Computed values

Within vdW-DF-cx, cubic ZnBa in Pm-3m, No. 221 is found to have a density of states within about 0.2 eV of the Fermi level of 0.691 states/eV per atom and a mean Fermi velocity of 6.605 10⁵ m/s.
Within HISS, a neutral Ge self-interstitial (Geᵢ) in monoclinic SnGe₇ in C2/m, No. 12 (simulation box of 32 atoms) is found to have a density of states within about 0.4 eV of the Fermi level of 0.064 states/eV per atom.
Within optB88-vdW, Mg14SiSb in P-6m2 is found to have a density of states within about 0.4 eV of the Fermi level of 0.331 states/eV per atom.
Within HSE06, substitutional vanadium on the W site (next to 5 S and 1 Te) in a sheet of W₂S₃Te (substituted fraction x = 1/12) is found to have a lattice constant a of 3.255 Å, a lattice constant b of 5.602 Å, a height between the outermost atoms of 3.481 Å, a mean distance from the doped site to its 6 nearest neighbours of 2.427 Å and a change in area per atom of 0.583 %.
The (11-20) surface of hexagonal PdBaAs in P-6m2, No. 187 (slab thickness = 8.6 Å) was studied in HSE06, where its calculated band gap equals 0.00 eV.
The (110) surface of VRh4Pt4 in I4/mmm (5.8 Å film) was studied in r²SCAN, where its calculated band gap equals 0.00 eV.
monoclinic In₂Sc₃YN₆ in C2, No. 5 was studied in HSE06, where its calculated widest gap near the Fermi level equals 2.601 eV and its calculated gap between filled and empty levels equals 2.601 eV.
The (001) surface of orthorhombic vanadium monoboride in Pnma, No. 62 (slab thickness = 8.5 Å) was studied in HSE06, where its density of states within about 0.2 eV of the Fermi level equals 0.320 states/eV per atom.
Within HSE06, the neutral S vacancy (VS) (site 1 of 3) in rhombohedral Zn₈S₃Se₅ in R3m, No. 160 (simulation box of 48 atoms) is found to have a calculated widest gap near the Fermi level of 2.263 eV and a calculated gap between filled and empty levels of 2.263 eV.
Within r²SCAN, the (100) surface of perovskite NbCaO₃ (slab thickness = 8.5 Å) is found to have a work function of 2.86 eV.
Within GGA-PBEsol, HfTa5Mo4 in P4/mmm is found to have an energy of formation of -0.12 eV/atom.
Within LAK, hexagonal CoTi₃Zr₃SeS in P-6, No. 174 (remark: doubtful: it includes the strain energy of another functional's geometry) is found to have an energy of mixing from Zr3Ti3CoSe2 and Zr3Ti3CoS2 in the P-62m structure of 1.048 meV/atom.
monoclinic Cs₆P₂Se₅S in Cm, No. 8 was studied in PBEsol+D3(BJ) (remark: doubtful: it includes the strain energy of another functional's geometry), where its energy of formation equals -0.92 eV/atom.
A (100) slab of Ir₂Ti₂Y (about 8 Å thick, orientation given in the ordered crystal's axes, with platinum in place of the outermost iridium) was studied in HSE06, where its calculated band gap equals 0.00 eV.
trigonal ZnTlLiSe₂ in P3m1, No. 156 was studied in LAK (remark: doubtful: it includes the strain energy of another functional's geometry), where its energy of formation equals -0.89 eV/atom.
Within r²SCAN+D3(BJ), substitutional Zn on the Ga site (ZnGa) in monoclinic gallium(II) iodide in C2/m, No. 12 (substituted fraction x = 1/8) is found to have a calculated widest gap near the Fermi level of 1.287 eV and a calculated gap between filled and empty levels of 0.000 eV.
hexagonal Al₃Cu₂NiZr₃ in P-62m, No. 189 was studied in HSE06, where its calculated band gap equals 0.00 eV.
A (101) slab of Ga₂V₆C (about 9 Å thick, orientation given in the ordered crystal's axes, with niobium in place of the outermost vanadium) was studied in GAM, where its work function equals 3.74 eV.
Within GGA-PBEsol, neutral interstitial H (Hᵢ) in tetragonal Ti₅B₂Se in I4/mcm, No. 140 (vs. pure elements, 32 atoms/cell) is found to have a defect formation energy of -1.19 eV.
The (010) surface of YNiAl3 in Pnma (6.0 Å film) was studied in r²SCAN, where its work function equals 4.02 eV.
Within r²SCAN, the (100) surface of tetragonal Os₂PuSi₂ in I4/mmm, No. 139 (slab thickness = 4.1 Å) (remark: doubtful) is found to have a density of states within about 0.2 eV of the Fermi level of 0.778 states/eV per atom and a spin polarisation near the Fermi level of 27.64 %.
tetragonal Rh₃MnTi₄ in P4/mmm, No. 123 was studied in HSE06, where its calculated band gap equals 0.00 eV.
orthorhombic barium silicide was studied in HSEsol, where its calculated widest gap near the Fermi level equals 1.143 eV and its calculated gap between filled and empty levels equals 1.143 eV. Experiment gives BaSi2 (Pnma) a band gap of 1.3 eV (orthorhombic BaSi2 type, 300 K, indirect).
Within r²SCAN, Al3As2Sb in P1 is found to have a calculated widest gap near the Fermi level of 1.368 eV and a calculated gap between filled and empty levels of 1.368 eV.
Substitutional Sb on the Ti site (SbTi) in Ruddlesden–Popper Ti₂Sr₃O₇ (substituted fraction x = 1/8) was studied in HSE06 (remark: doubtful: it includes the strain energy of another functional's geometry), where its substitution energy equals 6.96 eV.
Within r²SCAN, CoS2O6F2 in P-3 (remark: doubtful) is found to have a hole mass (harmonic mean over directions) of 7.201 m_e.
Within evGW@r²SCAN, substitutional S on the Se site (SSe) in orthorhombic ZnCuCsSe₂ in Cmme, No. 67 (doped with 25% sulfur) is found to have a calculated widest gap near the Fermi level of 3.553 eV and a calculated gap between filled and empty levels of 3.553 eV.
The (11-20) surface of rhombohedral AlZr₂C in R-3m, No. 166 (slab thickness = 9.9 Å) was studied in HSEsol (remark: doubtful: it includes the strain energy of another functional's geometry), where its surface energy equals 2.46 J/m2.
BiInSe3 in Pnma was studied in HSE03+SOC, where its calculated smallest direct gap equals 1.507 eV.
tetragonal GaInNa₂Se₄ in I-4, No. 82 was studied in r²SCAN, where its calculated smallest direct gap equals 2.152 eV.
The (11-20) surface of rhombohedral Sb₄Te₃ in R-3m, No. 166 (slab thickness = 8.6 Å) was studied in BEEF-vdW, where its surface energy equals 0.39 J/m2.
The (001) surface of orthorhombic Ga₂Co in Cmcm, No. 63 (slab thickness = 12.1 Å) was studied in r²SCAN, where its work function equals 4.26 eV.